{"formula": "4H-germanium", "case": "(10-10) surface, slab thickness 6.9 Å, H-passivated", "xc": "DFT (r2SCAN)", "distance between the film's outermost nuclei other than H [Å]": 5.648, "shortest distance between two atoms other than H [Å]": 2.437}
{"formula": "ordered Sn0.5Ge0.5", "sg": "P63mc", "case": "(11-20) surface, slab thickness 6.5 Å, H-passivated", "xc": "DFT-PBEsol", "distance between the film's outermost nuclei other than H [Å]": 4.234, "shortest distance between two atoms other than H [Å]": 2.620}
{"formula": "silicon-XII", "case": "(10-11) surface, slab thickness 5.8 Å, H-passivated", "xc": "DFT-PBE", "distance between the film's outermost nuclei other than H [Å]": 4.758, "shortest distance between two atoms other than H [Å]": 2.326}
{"formula": "4H-silicon carbide", "case": "(10-10) surface, slab thickness 5.4 Å, H-passivated", "xc": "DFT-PBE", "distance between the film's outermost nuclei other than H [Å]": 4.448, "shortest distance between two atoms other than H [Å]": 1.886}
{"formula": "ordered Si0.5Ge0.5", "sg": "Imm2", "case": "(110) surface, slab thickness 6.9 Å, H-passivated", "xc": "DFT (r2SCAN)", "distance between the film's outermost nuclei other than H [Å]": 4.577, "shortest distance between two atoms other than H [Å]": 2.365}
{"formula": "α-tin", "case": "(110) surface, slab thickness 11.7 Å, H-passivated", "xc": "DFT-PBE", "distance between the film's outermost nuclei other than H [Å]": 9.272, "shortest distance between two atoms other than H [Å]": 2.847}
{"formula": "carbon", "sg": "Fd-3m", "case": "(110) surface, slab thickness 3.8 Å, H-passivated", "xc": "DFT-PBE", "distance between the film's outermost nuclei other than H [Å]": 2.475, "shortest distance between two atoms other than H [Å]": 1.525}
{"formula": "ordered Sn0.25Si0.25Ge0.5", "sg": "I-42d", "case": "(110) surface, slab thickness 4.1 Å, H-passivated", "xc": "DFT-PBEsol", "distance between the film's outermost nuclei other than H [Å]": 2.163, "shortest distance between two atoms other than H [Å]": 2.386}
{"formula": "ordered Ge0.25Si0.75", "sg": "R3m", "case": "(11-20) surface, slab thickness 3.9 Å, H-passivated", "xc": "DFT-PBEsol", "distance between the film's outermost nuclei other than H [Å]": 1.949, "shortest distance between two atoms other than H [Å]": 2.340}